First-principles data

## rhombohedral CaLaTi2O6 [R32], neutral Ca-on-La antisite defect (Ca_La), 40-atom cell
HSE06 hybrid DFT results
N(E) within ~0.4 eV of EF: 0.211 states/eV per atom

## triclinic CuInSnTe2Se2 [P1]
r2SCAN meta-GGA results
CBM effective mass: 0.10 m_e

## tetragonal Ti2Ga5(100) [P4/mbm], 9.0 Å film
PBEsol+D3(BJ)+SOC results
work function: 3.93 eV

## orthorhombic HfTi2Sb(001) [Cmcm], 7.8 Å film
HSE06 hybrid DFT results
remark: doubtful: it includes the strain energy of another functional's geometry
γ_surf: 1.95 J m-2

## monoclinic Ca2ScAgTe4 [P2/m]
evGW0@r2SCAN results
calculated bandgap: 1.61 eV

## tetragonal Mg2Rh9Zn [P4/mmm], Ru-on-Rh substitution (Ru_Rh) (site 1 of 4), 1 in 36
DFT (PBEsol) results
substitution energy: 0.49 eV

## Bi4S5Se [C2/m], (010) surface, 4.0 Å film
DFT (PBEsol) results
γ_surf: 0.25 J m-2

## half-Heusler HoAuPb
LDA+U results
N(E) within ~0.2 eV of EF: 1.113 states/eV per atom
mean magnitude of the group velocity on the Fermi surface: 1.305 10⁵ m/s
spin polarization near the Fermi level: -81.40 %
largest local magnetic moment (spin contribution): 3.758 μB

## Rh14SiGe [Fmm2]
TM results
calculated bandgap: 0.00 eV

## rhombohedral ScNi8Au3 [R3m], neutral Ni vacancy (V_Ni) (site 2 of 4), 36-atom cell
HISS results
N(E) within ~0.4 eV of EF: 0.516 states/eV per atom

## PbFCl-type yttrium oxychloride(100), 7.7 Å film
optB88-vdW results
E_vac − E_CBM: 2.29 eV

## orthorhombic Rb2PdSSe(100) [Cmc2_1], 3.7 Å film
PET-MAD-S 1.6 (machine-learned potential) results
γ_surf: 0.51 J m-2

## InBiO4 [P2/c], neutral O vacancy (next to 2 Bi and 1 In), 24-atom cell
HSE06 hybrid DFT results
avg. 1NN radial relaxation around the defect (+ outward, − inward): 0.067 angstrom
maximum host-atom displacement: 0.237 angstrom

## orthorhombic CdHg2STe2(100) [Imm2], 11.2 Å film
DFT-LDA results
ionization potential: 5.25 eV

## trigonal RhZn2Al6 [P31m], neutral Al vacancy (V_Al) (13-fold site), 27-atom cell, from the pure elements
PET-OMat-S (machine-learned potential) results
formation energy: 0.56 eV

## Hf3Ti2In3 [P63/mcm]
r2SCAN+SOC results
remark: doubtful: it includes the strain energy of another functional's geometry
enthalpy of formation: -0.23 eV/atom

## rhombohedral ordered Mg0.5Hg0.5I [R-3m]
AM05 results
CBM effective mass: 0.56 m_e

## trigonal NiAl5(10-10) [P-3m1], 7.3 Å film
MACE-MPA-0 (machine-learned potential) results
γ_surf: 1.01 J m-2

## famatinite Cu3SbS4, P-on-Sb substitution (P_Sb), 1 in 4
DFT (PBEsol) results
N(E) within ~0.4 eV of EF: 0.265 states/eV per atom

## orthorhombic Hf2Zr2SiC2 [Cmcm]
DFT-LDA results
calculated bandgap: 0.00 eV

## monoclinic SnGe6Se3Te4 [Cm], neutral Ge vacancy (V_Ge) (site 4 of 6), 42-atom cell, from the pure elements
HSE06 hybrid DFT results
remark: doubtful: it includes the strain energy of another functional's geometry
formation energy: 0.28 eV

## hexagonal Mg4Zn3 [P6_3/m]
MACE-MPA-0 (machine-learned potential) results
Voigt–Reuss–Hill shear modulus: 15.35 GPa
Hill Young's modulus EH: 41.04 GPa
C11: 58.80 GPa
C12: 33.52 GPa
C13: 31.04 GPa
C33: 68.12 GPa

## orthorhombic Rb2CdGe [Cmcm], P-on-Ge substitution (P_Ge), 1 in 8
HSE06 hybrid DFT results
remark: doubtful
substitution energy: -0.39 eV

## hexagonal HfZrNb2N4 [P-6m2]
DFT (PBEsol) results
N(E) within ~0.4 eV of EF: 0.364 states/eV per atom

## tetragonal Au6AgIn2(100) [P4_2/mnm], 4.4 Å film
DFT (PBEsol) results
mean nearest-neighbor separation: 2.809 angstrom
film thickness measured between the outermost atomic centers: 3.103 angstrom
min. internuclear distance: 2.795 angstrom

## monoclinic ordered ZnSe0.5Te0.5(010) [Cm], 4.1 Å film
DFT (PBEsol) results
E_vac − E_CBM: 3.13 eV

## trigonal Hf3Se4Te2 [P3m1], neutral Se vacancy (V_Se) (site 1 of 4), 36-atom cell, from the pure elements
rVV10 results
formation energy: 3.95 eV

## cubic tungsten (W) [Pm-3n], substitutional Mg (Mg_W) (12-fold site), 1 in 32
r2SCAN meta-GGA results
N(E) within ~0.4 eV of EF: 0.438 states/eV per atom

## hexagonal La2Rh3Ge(10-10) [P6_3/mmc], 9.7 Å film
PBEsol+DMFT results
largest long-lived d-shell local moment in the paramagnetic state: 0.077 μB
maximum instantaneous local moment of a d shell: 1.229 μB
ratio of the quasiparticle effective mass to the band mass: 1.089

## rhombohedral Mo2Si5C7 [R3m], In-on-Mo substitution (In_Mo) (site 2 of 2), 12.5% In
r2SCAN meta-GGA results
lattice constant a: 3.106 angstrom
unit cell dimension c: 55.93 angstrom
average distance from the dopant site to its 4 nearest neighbors: 2.199 angstrom
volumetric strain based on volume per atom: 0.944 %

## MnCo2Ge [P4/mmm], neutral Ge-on-Co antisite, 32-atom cell, from the pure elements
r2SCAN meta-GGA results
formation energy: 1.38 eV

## orthorhombic Ba2Se3 [Cmc2_1]
DFT (PBEsol) results
enthalpy of formation: -1.61 eV/atom